According to DFT (PBEsol), Ir2NiCuAl8 (C222) has an energy of formation of -0.50 eV per atom.
According to DFT (PBEsol), Ru2CoNiSi8 (P2/m) has a density of states within about 0.4 eV of the Fermi level of 0.377 states/eV per atom.
At the r2SCAN+D4 level, HgMg7Te8 (Pm) shows a mean electron mass of 0.20 electron masses.
According to DFT (PBEsol), berthierite (FeSb2S4) (-1.6% [100] uniaxial strain) (remark: doubtful: the gap is so narrow that the bands may be crossed or inverted) has a calculated smallest direct gap of 0.393 eV.